Calculated properties

Formula, Symmetry, Method, Result
NiAu4S3, C2/m, r2SCAN+rVV10, calculated band gap 1.04 eV
RuIrO3(TeO3), P21, r2SCAN+rVV10, largest atomic moment 0.75 μB; magnetisation 0.00 T; size of the spin polarisation at Fermi level 0.00 %; lead of parallel spins over the best other order -57 meV per magnetic atom